First-principles data

## Sc6Zr2Ag (space group P-62m), (10-10) face, film thickness 21.8 Å
HSE06 results
calculated energy gap: 0.00 eV

## SrMgGa4 (space group P-6m2), (11-20) surface, 4.4 Å film
HISS results
calculated energy gap: 0.00 eV

## HfCoSi2 (space group Cmcm)
r2SCAN results
calculated energy gap: 0.00 eV

## MgHgCd2S4 (space group Cm)
HSE06 results
calculated energy gap: 1.80 eV

## Cs3RbBa4As2Sb2 (space group I4mm)
evGW0@r²SCAN results
calculated energy gap: 1.56 eV

## In2Cu2Hf2Se5S (space group Pm)
HSE06 results
calculated energy gap: 0.93 eV

## Ti4Co (space group I4/m), (100) face, film thickness 3.5 Å
HSE06 results
calculated energy gap: 0.00 eV

## MgYRh4Sb2 (space group R-3m), (11-20) face, film thickness 11.1 Å
HSE06 results
calculated energy gap: 0.00 eV

## CsRb2LaF6 (space group C2/m), (010) face, film thickness 7.0 Å
HSEsol results
calculated energy gap: 6.92 eV

## chromium dinitride (space group P-6m2)
PBEsol results
calculated energy gap: 0.64 eV

## YCu2As2 (space group P-3m1), (11-20) face, film thickness 8.1 Å
HSE06 results
calculated energy gap: 0.00 eV

## hexagonal vanadium diboride
HSE06 results
calculated energy gap: 0.00 eV
measured: band gap 0 eV (a metal, no gap)

## Cu2NiAsS4 (space group I-42m), (100) face, film thickness 5.2 Å
PBEsol+DMFT results
calculated energy gap: 0.00 eV

## MgCdSTe (space group R3m), (11-20) face, film thickness 10.8 Å
PBEsol results
calculated energy gap: 1.46 eV

## Pb2CdSTe2 (space group P-3m1), (11-20) face, film thickness 10.8 Å
HSE06 results
calculated energy gap: 1.49 eV

## ScPt2Zn (space group I-4m2)
HSEsol results
calculated energy gap: 0.00 eV

## La2ZnIn (space group P4/mmm), (110) surface, 10.6 Å film
HSE12 results
calculated energy gap: 0.00 eV

## NiSn (space group P63/mmc)
HSE06 results
calculated energy gap: 0.00 eV

## Pb3Sn2Se5, (010)-oriented slab, thickness ≈ 9 Å, indexed as {100} in the underlying cubic cell, Ge substituted for the outermost Sn
HSE12+SOC results
calculated energy gap: 0.47 eV

## PtCu5Zn6 (space group Immm), (001) surface, 11.5 Å film
PBEsol results
calculated energy gap: 0.00 eV

## BaSr, (10-10)-oriented slab, thickness of about 11 Å, with substitution of the outermost Ba by Cs
HSE06 results
calculated energy gap: 0.00 eV

## YGaSe2 (space group R-3m), (11-20) face, film thickness 8.1 Å
HSE06 results
calculated energy gap: 1.76 eV

## Pb3CdSeTe3 (space group Cm), (010) face, film thickness 11.0 Å
BEEF-vdW results
calculated energy gap: 0.64 eV

## ScRuCoP2 (space group I-4m2), (100) face, film thickness 5.7 Å
PBEsol+DMFT results
calculated energy gap: 0.00 eV